r2SCAN gives barium tin oxide (Pm-3m, no. 221) (cubic perovskite phase, loaded in tension along [100] under uniaxial-stress conditions) (remark: past the first instability in r2SCAN) a distance between the Sn-O neighbours that the load stretches most (at 7.5% tensile strain) of 2.222 Å, a distance between the Sn-O neighbours that the load stretches most (at 10% tensile strain) of 2.273 Å, a distance between the Sn-O neighbours that the load stretches most (at 12.5% tensile strain) of 2.325 Å, a distance between the Sn-O neighbours that the load stretches most (at 15% tensile strain) of 2.376 Å, a distance between the Sn-O neighbours that the load stretches most (at 17.5% tensile strain) of 2.428 Å and a distance between the Sn-O neighbours that the load stretches most (at 20% tensile strain) of 2.480 Å.